Calculations on Sr3Co2O5 (space group Immm, no. 71) with DFT (r2SCAN) yield a maximum local spin moment of 2.500 μB.
With DFT (r2SCAN), we obtain for LiFe3O2F6 (space group P21/c) a maximum local spin moment of 4.170 μB.
With AM05, we obtain for SrCaRu2O6 (space group Amm2, no. 38) (-0.8% uniaxial strain along [001]) (remark: doubtful) a maximum local spin moment of 0.000 μB.
With PBE+U, we obtain for C4AF (space group Ima2, no. 46) a maximum local spin moment of 4.210 μB.
With DFT-PBE, we obtain for NiIr2Sn2 (space group I41/amd, no. 141) a maximum local spin moment of 0.000 μB.
Calculations on NiPtF6 (space group R-3, no. 148) (+0.75% biaxial strain in the (0001) plane) with LDA+U yield a maximum local spin moment of 1.712 μB.
Calculations on a sheet of MnBiSbTe4 with hybrid DFT (HSE06) yield a maximum local spin moment of 4.430 μB.
With PBE+U, we obtain for Mn2PI (space group Cm, no. 8) a maximum local spin moment of 4.187 μB.
With vdW-DF-C09, we obtain for BaMnAsCl (space group Cm) (+3.6% biaxial strain in the (001) plane, other dimensions held) a maximum local spin moment of 4.269 μB, an E_strain of 22.25 meV atom⁻¹ and an average of the two in-plane principal stresses (tension taken as positive) of 3.326 GPa.
Calculations on cubic dirubidium hexafluoromanganate (+0.8% biaxial strain in the (111) plane) with DFT-PBEsol yield a maximum local spin moment of 2.693 μB, an E_strain of -0.089 meV atom⁻¹ and an average of the two in-plane principal stresses (tension taken as positive) of 0.248 GPa.
With DFT-PBE, we obtain for CdMn3S4 (space group P-3m1, no. 164) (at 1.5 GPa) a maximum local spin moment of 4.131 μB, a N(E) within ~0.2 eV of E_F of 0.050 states/eV per atom and an electron spin polarization in an energy window around E_F of 1.97 %.
With WC+U, we obtain for MnSbS2Br (space group C2/m, no. 12) (spins ferromagnetic) a maximum local spin moment of 4.399 μB.
With hybrid DFT (HSE06), we obtain for NbCrN2 (space group P4/mmm) (-1.5% uniaxial strain along [100]) a maximum local spin moment of 2.964 μB.
With PBE+U, we obtain for CaMnCO4 (space group Ccc2, no. 37) a maximum local spin moment of 4.490 μB.
With BLYP, we obtain for a nanosheet of vanadium(IV) sulfide a maximum local spin moment of 0.790 μB.
With DFT (r2SCAN), we obtain for Na2Co2Si2O7 (space group Ama2, no. 40) a maximum local spin moment of 2.640 μB.